The etch step (*Ge)GeI3 → *GeI + GeI2(g) (GeI2 leaving; once the site has reacted with 2 HI) on Ge(111), with one H on each top Ge atom (1.25 nm² cell) was studied in transition-state theory on r2SCAN+rVV10 (remark: this method missed its lab check on barriers; the products lie above the transition state; the saddle may be that of another motion), where its log10[k(25 °C)/s⁻¹] for crossing the barrier equals 2.1, its log10[k(250 °C)/s⁻¹] for crossing the barrier equals 6.7 and its log10[k(600 °C)/s⁻¹] for crossing the barrier equals 9.2.